[PBEsol on HSE06 geometries] InP (indium(III) phosphide), Pt_In, charge +1, spin 1, about Cs symmetry, nucleus: In with 4 P at 2.55 to 2.60 Å, 4.15 Å from the atom with the most spin, mean of 2 alike (remark: the ground state is unsure; the isotropic part lacks core polarization): isotropic hyperfine coupling constant a_iso for ¹¹⁵In = 34.7 MHz, axial hyperfine parameter b for indium-115 (with A∥ = a + 2b) = 4.50 MHz
[ωB97M-V/SMD//B3LYP-D4] the second intermediate in the aqueous cleavage of the Ge-Ge bond of Ge(OH)2F-GeH3 (a cluster model of germanium) by OH⁻, 3 further explicit waters, etchant at 1 mol/L, associative path; at this point: with the bond broken and a new group on the center: IAO charge on the central Ge atom = 1.83 e, leaving Ge atom charge (IAO) = -0.37 e
[RPBE//rev-vdW-DF2] reaction Ir(EtCp)(chd)* → Ir(cyclo[CH2CHCHCHCHCH])(EtCp)* + H* on Ir(211) precovered with 1.6 (EtCp) per nm², 1.82 nm² cell, chd: 1,3-cyclohexadiene (remark: it binds differently on the clean surface; the clean surface's value is doubtful): change in apparent activation energy relative to the clean surface, both measured from the gas phase = 3.69 eV
[PBEsol] SiO2(101) (α-cristobalite, 4.9 single silanols/nm²), band of the Hf-Cl stretch of Cl bonded to Hf (one mode per cell) at the reacting site before the step O-HfCl2(OH)* + H2O → O-HfCl(OH)2* + HCl (earlier: HfCl4 binds at O-H and loses Cl as HCl, then H2O replaces the grafted group's Cl with OH, releasing HCl), cell area 1.6 nm² (remark: not checked against measurements; less sure, as it couples to atoms that were held; rough, from few k-points): infrared band strength per cell, summed over the two in-plane axes = 26 km/mol